Computed values

Within SevenNet-l3i5 (machine-learned potential), Zr2SiGeO8 (space group I-4m2) (+1% biaxial strain in the (110) plane) is found to have an atomic volume of 12 Å3/atom.
Zn4SSe3 (space group P3m1) (under 3 GPa) was studied in HSE06, where its calculated min. direct gap equals 2.626 eV.